Q: What does HSEsol give for zinc-blende SiC?
A: The theoretical lowest direct bandgap is 5.706 eV.
As measured, it has a smallest direct gap of 6.0 eV (cubic, 300 K).